DFT results

formula	symmetry	theory	result
RaMnF4	Cmc21	r²SCAN+U	electron effective mass along b 0.46 m_e; electron effective mass along the c axis 0.47 m_e; me*[100] 0.50 m_e
C8H18N2O4	C2/m, No. 12	r²SCAN+rVV10	effective electron mass at 5° to the c direction 1.2 m_e; electron effective mass along b 3.2 m_e; electron mass in a direction 5° away from the perpendicular to the b–c plane 16 m_e
C11H16N2O5S	P-1	r²SCAN+rVV10	electron effective mass along [1−11] 2.0 m_e; electron effective mass at 20° from [10−1] 26 m_e; electron effective mass at 9° from [110] 48 m_e
C13H10N2O4	P21, No. 4	r²SCAN+rVV10	electron effective mass along b 1.8 m_e; me*[100] 5.0 m_e
TlLa2NpO8	P2/m, No. 10	r2SCAN	me*[100] 1.7 m_e
LaGaO2S	P4mm, No. 99	r2SCAN	effective mass of conduction electrons within the a–b plane 0.28 m_e; electron effective mass along the c axis 0.21 m_e
Se2IBr	C2/c, No. 15	r²SCAN+rVV10	electron effective mass at 18° from [101] 0.096 m_e; electron effective mass at 21° from [10−1] 0.70 m_e; electron effective mass along b 3.2 m_e
FrReO4	I41/a, No. 88	r2SCAN	effective mass of conduction electrons within the a–b plane 2.2 m_e; electron effective mass along the c axis 7.7 m_e
Ba6P2NBr3	C2/m, No. 12	r²SCAN+rVV10	electron effective mass at 8° from [101] 0.54 m_e; electron effective mass along b 0.61 m_e; electron effective mass at 4° from [10−1] 0.66 m_e
Hf(P2S6)2	I41/a, No. 88	r2SCAN	effective mass of conduction electrons within the a–b plane 5.3 m_e; electron effective mass along the c axis 1.2 m_e
K3Pm2AcSe6	C2/m	r²SCAN+rVV10	electron effective mass along b 0.48 m_e; electron mass in a direction 8° away from the perpendicular to the b–c plane 0.52 m_e; effective electron mass at 8° to the c direction 0.71 m_e
MnSc6O12	R-3	r²SCAN+U	effective mass of conduction electrons within the a–b plane 0.98 m_e; electron effective mass along the c axis 2.0 m_e